amorphous InGaZnO<sub>4</sub> with 6.9 OH/nm², reaction O-Hf(NEtMe)3* + H2O → O-Hf(NEtMe)2(OH)* + HNEtMe (co-reactant's ligand exchange; following O-H* + Hf(NEtMe)4 → O-Hf(NEtMe)3* + HNEtMe; the grafted Hf is bonded to two O of the surface), slab model with a 1.16 nm² lateral cell by r2SCAN+rVV10 (remark: one patch of a glass that a learned potential made; the reference surface relaxed to a lower form) → r(Hf-O), bond formed, in the product geometry 1.96 Å
hydroxylated hexagonal La2O3(0001), with 10.0 OH per nm², reaction O-H* + HfCp(NMe2)3 → O-Hf(C5H5)(NMe2)2* + HNMe2 (first ligand exchange), simulation box cross-sectional area: 1.20 nm2 by r2SCAN+rVV10 → length of the new hafnium–oxygen bond in the reaction product 1.92 Å